First-principles data

URe2 [Cmcm]
functional: OFR2
remark: doubtful: it includes the strain energy of another functional's geometry
formation energy: 0.01 eV/atom

Bi2Ba5OS [P4/mmm]
functional: SevenNet-0+D3(BJ) (machine-learned potential)
formation energy: -1.61 eV/atom

BiSc5Te4 [Immm]
functional: PBEsol
formation energy: -1.08 eV/atom

NbAu3S2Se2 [Cmm2]
functional: r²SCAN
formation energy: -0.41 eV/atom

Bi2Mg7 [P-31m]
functional: r²SCAN
formation energy: -0.01 eV/atom

Ni5Mn2Sb [I4/mmm]
functional: PBEsol
formation energy: -0.15 eV/atom

CuW2Ta [Fm-3m]
functional: BEEF-vdW
formation energy: 0.46 eV/atom

V4C2GaSn [P-6m2]
functional: SCAN
remark: doubtful: it includes the strain energy of another functional's geometry
formation energy: -0.47 eV/atom

Ni5Co [P-62m]
functional: PBEsol
formation energy: 0.01 eV/atom

PdYSi [P63/mmc]
functional: LDA
formation energy: -1.00 eV/atom

In4CuCo2 [C2/m]
functional: PET-OMat-S (machine-learned potential)
remark: doubtful: it relaxed to a cell whose proportions differ from the given one's by over 8%
formation energy: 0.20 eV/atom

KHCl2 [R-3m]
functional: rev-vdW-DF2
formation energy: -1.33 eV/atom

ZrVMo2N4 [P-1]
functional: PBEsol
formation energy: -0.97 eV/atom

Tl3K3H4F2 [C2]
functional: LDA
remark: doubtful: it includes the strain energy of another functional's geometry
formation energy: -0.75 eV/atom

ZrTaReMoS8 [Pmm2]
functional: TM
remark: doubtful: it includes the strain energy of another functional's geometry
formation energy: -1.05 eV/atom

Sn3HfBa6O14 [Amm2]
functional: MACE-MPA-0+D3(BJ) (machine-learned potential)
formation energy: -2.78 eV/atom

HgV [P21/m]
functional: SCAN+rVV10
formation energy: 0.22 eV/atom

Ru2Co4Ag [R3m]
functional: MACE-MPA-0 (machine-learned potential)
formation energy: 0.26 eV/atom

Pb2Cs2AsP [R3m]
functional: PBEsol
formation energy: -0.30 eV/atom

InAl2GaP3Sb [Imm2]
functional: HSE06
formation energy: -0.41 eV/atom

Sn2Y2Ba2O [I4/mmm]
functional: HSE06
remark: doubtful: it includes the strain energy of another functional's geometry
formation energy: -1.53 eV/atom

AlIn2As3 [I4/mmm]
functional: PBEsol
formation energy: -0.09 eV/atom

Co2LaCaSi4 [Amm2]
functional: r²SCAN
formation energy: -0.58 eV/atom

Rh3Pt3Ti2 [R-3m]
functional: PBEsol
formation energy: -0.81 eV/atom

InCd2Ag3Ba3Ge6 [F222]
functional: SCAN+rVV10
remark: doubtful: it includes the strain energy of another functional's geometry
formation energy: -0.44 eV/atom

TiGe2 [I4/mmm]
functional: r2SCAN+SOC
formation energy: -0.21 eV/atom

CuFe3 [Pm-3m]
functional: LDA
formation energy: 0.12 eV/atom

Hf2NiAl3 [R-3m]
functional: r²SCAN
formation energy: -0.58 eV/atom

Sn4Pd2Sc3 [P-6]
functional: LAK
remark: doubtful: it includes the strain energy of another functional's geometry
formation energy: -0.48 eV/atom

Sn3VSSe7 [P3m1]
functional: r2SCAN+D3(BJ)
formation energy: -0.52 eV/atom

Ni7V2 [C2/m]
functional: LDA
remark: doubtful: it includes the strain energy of another functional's geometry
formation energy: -0.10 eV/atom

Cd2Al3GaS8 [C2]
functional: HSE06
formation energy: -1.02 eV/atom